According to DD-PBE0 on HSE06 geometries, the Cr_Hf defect in m-hafnium(IV) oxide (charge +2, spin 1, about C1 symmetry, nucleus: O with 3 Hf at 2.05 to 2.14 Å, 5.23 Å from the atom with the most spin) (remark: a lower, rearranged state exists) has a ¹⁷O hyperfine coupling (Axx + Ayy + Azz)/3 of -6.72 MHz, an A_dip(¹⁷O) (A∥ = A_iso + 2A_dip) of -8.09 MHz, a CQ(¹⁷O) of -0.86 MHz and a net unpaired spin inside the atomic Voronoi polyhedron of 0.095 electrons. At the DD-PBE0 on HSE06 geometries level, Ga on Si's site next to N on O's site in alpha-quartz SiO2 in P3221 (charge 0, spin 1, about C1 symmetry, nucleus: O with 1 Si at 1.59 Å and 1 Ga at 1.77 Å, 2.86 Å from the atom with the most spin) shows a ¹⁷O hyperfine coupling (Axx + Ayy + Azz)/3 of -2.45 MHz, an A_dip(¹⁷O) (A∥ = A_iso + 2A_dip) of -1.15 MHz, a CQ(¹⁷O) of -4.86 MHz and a net unpaired spin inside the atomic Voronoi polyhedron of 0.009 electrons.